{"formula": "amorphous Al2O3 with 7.2 F per nm²", "case": "Si atom (bonded to 4 F, and to O of the surface) of intact adsorbed SiF4, coverage 0.90 per nm²", "xc": "r²SCAN+rVV10", "remark": "one small patch, and a learned potential made the glass; the surface is metastable, as it has a lower form; at best metastable, as a reacted form is lower; a bond of the surface opens", "minimum Si–F bond length [Å]": 1.57, "longest Si–F bond length [Å]": 1.81, "r(Si_ads–O_surf) [Å]": 1.58, "height z (z = 0 at the top heavy atom of the adsorbate-free surface) [Å]": -0.7}